{"formula": "methylated amorphous SiO2 (a model of SiOCH), with 2.8 Si-CH3 and 1.4 OH per nm²", "case": "reaction O-H* + Ru(EtCp)(NC4H4) → O-Ru(EtCp)* + pyrrole (Ru(EtCp)(NC4H4) = (ethylcyclopentadienyl)(pyrrolyl)ruthenium), 1.45 nm² cell, gas at 10 Pa", "xc": "transition-state theory on ωB97M-V//r2SCAN+rVV10", "remark": "r2SCAN+rVV10 missed its lab check on sticking probabilities; one patch of a glass that a learned potential made; the slab may have a lower form", "log10(net TOF / s⁻¹) at 150 °C, without competing reactions": -10.4, "log10(net TOF / s⁻¹) at 250 °C, without competing reactions": -7.8, "log10(net TOF / s⁻¹) at 350 °C, without competing reactions": -6.0, "log10(net TOF / s⁻¹) at 450 °C, without competing reactions": -5.0}